{"compound": "Ta2FeSi2", "space_group": "P4/mbm", "method": "PBEsol", "mean atomic volume [Å³ per atom]": 14.1}
{"compound": "beta-cristobalite SiO₂", "space_group": "I4̄2d, No. 122", "system": "(100) in-plane biaxial strain of -2.4%", "method": "r2SCAN", "computed electronic band gap [eV]": 6.75, "measured": "unstrained SiO2 (amorphous, fused silica): band gap 9.0 eV (298 K)"}
{"compound": "MgCd3Se2Te2", "space_group": "P3m1", "method": "PBEsol", "ΔEf [eV atom⁻¹]": -0.56}
{"compound": "cubic ZrTiTa₁₂W₂", "space_group": "Fm3̄, No. 202", "system": "[110] axis strained by +3%, remaining dimensions unchanged", "method": "PBEsol", "electronic density of states near the Fermi level (within about 0.4 eV) [states/eV per atom]": 1.023, "energy difference ΔE with respect to the unstrained lattice [meV per atom]": 12.42, "axial stress under uniaxial loading (tensile positive) [GPa]": 7.499}